First-principles data

According to hybrid DFT (HSE06), carbon substituting for oxygen together with added hydrogen near the amorphous SiO₂/amorphous InGaZnO₄ interface (4.0 Å into the amorphous InGaZnO4 from interface 1) (remark: one site in one model; includes a wider rearrangement of the stack; an unsure charge correction; the passivant doesn't stay bonded at the defect; its depth differs with its charge; not checked against measurements) has a binding energy (positive if bound) relative to interstitial H 6.0 Å into the amorphous InGaZnO4 (Fermi level at the CBM of amorphous InGaZnO4) of 0.21 eV.